First-principles data

| crystal | symmetry | case | theory | remark | net spin moment [μ_B/atom] |
|---|---|---|---|---|---|
| SrFeO2 | P4/mmm | on the lattice of CaFeO2 | DFT (PBE) | - | 0.8 |
| Se8VWZr2 | - | free-standing 2D crystal, on the lattice of Zr2VWS8 | DFT (PBE) | doubtful | 0.2 |